Simulation summary

With MACE-MPA-0 (machine-learned potential), we obtain for DyNiIn<sub>2</sub>(010) (space group Cmcm, orthorhombic) (10.2 Å film) a surface energy of 0.91 J/m2. With r2SCAN meta-GGA, we obtain for Zr<sub>2</sub>PdAl<sub>3</sub>(10-10) (space group P6<sub>3</sub>/mmc, hexagonal) (4.6 Å film) a surface energy of 1.81 J/m2.